DFT results

- clean Si(001)-(2×1) under +1.5% biaxial strain, reaction AsH3(g) → AsH2* + H* (dissociative adsorption) at the two atoms of one dimer (bare Si and bare Si), in-plane supercell area 2.44 nm²: HSE06-D3(BJ)//r2SCAN+rVV10 (remark: r2SCAN+rVV10 missed its lab check on barriers) activation barrier from the adsorbed state 0.61 eV, transition-state energy relative to the separated reactants -0.57 eV, activation energy of the reverse reaction 2.05 eV
- methyl-capped low-cristobalite SiO2(101) with 2.4 trimethylsiloxyl groups and 2.4 OH per nm², etch step (*O)Si(CH3)3 + HF(g) + HF(g) → *OH + HF(g) + SiF(CH3)3(g) (HF breaking the last Si-O back bond, with a second HF as the proton's relay), 1.63 nm² slab cell: r2SCAN+rVV10 (remark: this method missed its lab check on barriers; a higher saddle may lie on the way) intrinsic activation energy (relative to the adsorbed reactant) 1.47 eV, transition-state energy relative to the separated reactants 0.08 eV, barrier for the reverse step, starting from the adsorbed products 1.38 eV